DFT (r2SCAN) predicts that Li5YS4 (Immm) has a shear modulus of elasticity of 27 GPa and an elastic modulus (E) of 68 GPa.
DFT (r2SCAN) gives antiperovskite Sc<sub>3</sub>InC (No. 221) a shear modulus of elasticity of 89 GPa and an elastic modulus (E) of 209 GPa.
DFT (r2SCAN) predicts that Hf<sub>6</sub>PtC<sub>4</sub> (No. 12) has a shear modulus of elasticity of 110 GPa and an elastic modulus (E) of 276 GPa.
DFT (r2SCAN) gives MgHg<sub>2</sub> (No. 139) a shear modulus of elasticity of 11 GPa and an elastic modulus (E) of 32 GPa.